DFT results

Zn4Ca3Si2 (space group Imm2) by r2SCAN → volumetric mass density 4.07 g cm⁻³, energy relative to competing phases 71 meV per atom, cohesive energy 2.77 eV/atom, DOS at EF 0.37 per eV per atom
InAuCs2I6 (space group I4/mmm) by r²SCAN+rVV10 → volumetric mass density 5.28 g cm⁻³, energy relative to competing phases 63 meV per atom, cohesive energy 2.60 eV/atom
silver orthophosphate (space group C2) by r2SCAN → volumetric mass density 6.39 g cm⁻³, cohesive energy 4.12 eV/atom [experimental value: Ag3PO4 (P-43n): density 6.37 g/cm³]
MnCu (space group P4/mmm) by r2SCAN → highest magnetic moment on any atom 3.92 μB, magnetisation μ0M 0.00 T, modulus of the electron spin polarization P(EF) 0.0 %, energy gain of the FM state over the most stable alternative spin configuration -20 meV per magnetic atom
NbNaS2 (space group P-6m2) by r²SCAN+rVV10 → volumetric mass density 4.21 g cm⁻³, energy relative to competing phases 24 meV per atom, cohesive energy 4.94 eV/atom
KSbSe2 (space group C2/c) by HSEsol → calculated minimum direct band gap 1.82 eV, calculated band gap including spin-orbit coupling 1.67 eV, volumetric mass density 4.15 g cm⁻³, energy relative to competing phases -21 meV per atom
CuNa2F5 (space group P4/m) by r2SCAN → highest magnetic moment on any atom 1.14 μB, magnetisation μ0M 0.00 T, energy gain of the FM state over the most stable alternative spin configuration -196 meV per magnetic atom
(01-11)-oriented delta-Al3Pd2 surface by r2SCAN → work function φ 4.42 eV
AlNbTi2 (space group Fm-3m) by r2SCAN → cell volume per atom 16.7 Å³/atom
Sn2PbRa2S5 (space group P-1) by HSE06 → calculated VBM–CBM gap 1.90 eV
Ga3Au6Rh2 (space group I4/mmm) by r2SCAN → cell volume per atom 15.9 Å³/atom
ordered Cs0.5Na0.5FeO2 (space group Pma2) by PBE → volumetric mass density 3.97 g cm⁻³, energy relative to competing phases 20 meV per atom, cohesive energy 4.50 eV/atom